| crystal | symmetry | case | functional | remark | result |
|---|---|---|---|---|---|
| Ta4WC2N3 | No. 156 | - | DFT (r2SCAN) | - | lattice parameter a 2.953 Å; c-axis length 14.37 Å |
| SbTe | P-3m1 | Bi substituting for Sb (site 1 of 3), 1 in 24 | r2SCAN+D3(BJ) | - | substitution energy -0.3 eV |
| Ni5InTe | No. 123 | Se_{Te} center, 1 in 4 | hybrid DFT (HSE06) | - | average DOS within approximately ±0.4 eV of the Fermi level 0.381 states/eV per atom |
| KNaLi2S2 | P4mm | neutral Li vacancy, 24-atom cell | AM05 | - | theoretical width of the largest electronic gap close to E_F 2.762 eV; theoretical energy of the lowest unoccupied state relative to the highest occupied state 0.000 eV |
| LaHfNbN3 | No. 11 | neutral V_{La} center, 24-atom cell | DFT (r2SCAN) | - | average DOS within approximately ±0.4 eV of the Fermi level 0.364 states/eV per atom |
| Ta2Fe3Co | No. 194 | - | DFT-PBEsol | - | transverse wave speed c_T in a polycrystalline solid 2.970 km s⁻¹; Θ_D (elastic) 427.1 K |
| ordered Mg0.5Zn0.5Ni2 | No. 216 | neutral B_{i} center, 24-atom cell | hybrid DFT (HSE06) | - | average DOS within approximately ±0.4 eV of the Fermi level 0.516 states/eV per atom |
| Nb5Pt4Cu | P4/mmm | - | DFT (r2SCAN) | - | ΔE_f -0.5 eV/atom |
| HfPdIn | P-62m | (10-10) surface, 19.7 Å film | DFT (r2SCAN) | - | electron work function 4.3 eV |
| SrZn2GeSi | No. 107 | neutral V_{Sr} center, 25-atom cell | optB88-vdW | - | average DOS within approximately ±0.4 eV of the Fermi level 0.220 states/eV per atom |
| 2H beta-gallium monoselenide | - | Na_{Se} center, 1 in 16 | rMS-RPBEl | doubtful: the moment doesn't fit the electron count, so bands are partly filled on this k-mesh | total magnetic moment per cell 0.780 μB; maximum spin magnetic moment on a single atom 0.079 μB |
| NbPt2 | No. 71 | (1 1 0) surface plane, 9.1 Å film | MACE-MPA-0 (machine-learned potential) | - | surface energy per unit area 1.8 J m⁻² |
| ScTaCo2Bi2 | No. 31 | (0 1 0) surface plane, 8.6 Å film | SevenNet-0 (machine-learned potential) | - | surface energy per unit area 1.1 J m⁻² |
| Ca2Zn4Ga3Si | No. 115 | In_{Zn} center (site 3 of 3), 1 in 12 | r2SCAN-L | - | average DOS within approximately ±0.4 eV of the Fermi level 0.306 states/eV per atom |
| zinc orthosilicate phase II | - | Mo_{Zn} center, 1 in 16 | DFT-PBEsol | - | total magnetic moment per cell 3.926 μB |
| Ti4InGeC2 | No. 187 | neutral V_{In} center, 32-atom cell | DFT-PBEsol | - | average DOS within approximately ±0.4 eV of the Fermi level 0.514 states/eV per atom |
| K2VBr6 | Fm-3m | - | hybrid DFT (HSE06) | - | maximum spin magnetic moment on a single atom 1.107 μB |
| chalcopyrite copper gallium ditelluride | No. 122 | Ge_{Te} center, 1 in 16 | BEEF-vdW | doubtful: it includes the strain energy of another functional's geometry | substitution energy 1.4 eV |
| C14 Laves phase Na2Ba | P63/mmc | Mg substituting for Na (site 1 of 2), 1 in 24 | DFT-PBEsol | - | substitution energy 0.0 eV |
| MgCd4ZnTe6 | No. 156 | Tl_{Cd} center (site 3 of 4), 1 in 12 | hybrid DFT (HSE06) | - | theoretical energy of the lowest unoccupied state relative to the highest occupied state 0.202 eV; maximum spin magnetic moment on a single atom 0.182 μB |
| TiNi2Cu | Pmmn | Mg substituting for Ti, 1 in 8 | r2SCAN+SOC | - | average DOS within approximately ±0.4 eV of the Fermi level 0.553 states/eV per atom |
| SrMg2AuGa | No. 107 | (1 0 0) surface plane, 6.6 Å film | PET-OMAD-S (machine-learned potential) | - | surface energy per unit area 0.8 J m⁻² |
| MgAg2GeTe4 | No. 121 | (1 0 0) surface plane, 6.3 Å film | hybrid DFT (HSE06) | - | E_vac − E_CBM 3.8 eV |
| Ta6Nb5 | No. 12 | - | vdW-DF3-opt1 | doubtful: it includes the strain energy of another functional's geometry | ΔE_f 0.0 eV/atom |